{"formula": "LaNi₆Ge₄ (303̄1)", "sg": "P6̄m2, No. 187", "case": "spin-unpolarized", "xc": "r2SCAN", "surface energy γ [J/m^2]": 1.38}
{"formula": "AlGeTaO₆ (111)", "sg": "Pbcn, No. 60", "xc": "r2SCAN", "surface energy γ [J/m^2]": 1.35}
{"formula": "silver bismuth sulphide (AgBiS₂)", "sg": "P4/mmm, No. 123", "case": "(211) face", "xc": "r2SCAN+rVV10", "remark": "perhaps lowered by a distortion", "surface energy γ [J/m^2]": 0.45}
{"formula": "Cu3Au-type Pt₃Pb (211)", "xc": "r2SCAN", "surface energy γ [J/m^2]": 1.21}
{"formula": "HfOS", "sg": "P213", "case": "(201) surface", "xc": "r2SCAN+rVV10", "surface energy γ [J/m^2]": 1.36}
{"formula": "GeSiO₄ (111)", "sg": "C222₁, No. 20", "xc": "PBEsol", "surface energy γ [J/m^2]": 0.94}
{"formula": "Pd₂Cu₈AgAu₁₃ (113)", "sg": "Cmm2, No. 35", "xc": "r2SCAN", "surface energy γ [J/m^2]": 1.14}
{"formula": "HfPtGe (101̄3)", "sg": "P6₃mc, No. 186", "xc": "r2SCAN", "remark": "may be polar", "surface energy γ [J/m^2]": 1.97}